Simulation summary

formula  space group  method  1D u_rms(Sb) at 298 K (r2SCAN+rVV10) [Å]
Zr₅Sb₃As  P6₃/mcm  r2SCAN+rVV10, harmonic  0.0711